BiCoTeO6 (P-31c) by r2SCAN+U (remark: without LO-TO splitting) → highest phonon wavenumber at q = 0 (without LO–TO splitting) 713 cm⁻¹
YScCr2O8 (F222) by r2SCAN+U (remark: without LO-TO splitting) → highest phonon wavenumber at q = 0 (without LO–TO splitting) 908 cm⁻¹